## monoclinic TlAgHgSe3 (No. 8)
r2SCAN+rVV10 results
formation energy: -0.2 eV atom⁻¹

## monoclinic Lu2Zr2O7 (No. 12)
HSE06 results
computed electronic band gap: 5.8 eV